{"formula": "Cr/Mg(0001) (single adatom)", "xc": "RPBE", "remark": "the same calculation in r2SCAN+rVV10 missed its lab check on barriers", "minimum activation energy for surface diffusion by hopping [eV]": 0.001}
{"formula": "hydrogen interstitial defect in a-In-Ti-O, In/Ti = 5/1", "case": "155-atom model no. 5, EF = E_CBM, chemical potential from ½H2", "xc": "DD-PBE0", "remark": "a learned potential made the glass; the activation energy is too high, to judge by measurements on In-Ga-Zn oxides", "ΔEf(min) + ΔEm(long-range) for charge state +1 [eV]": 0.55}